1. VTa₃O₁₀ (space group Pm, No. 6), [100] axis strained uniaxially by -2%: DFT (r2SCAN) unit-cell parameter a 3.818 Å, b 3.800 Å, c-axis length 12.78 Å, density ρ 6.750 g/cm³, mean distance to the closest neighbouring atom 1.860 Å, minimum distance from V to its nearest neighbors 1.610 Å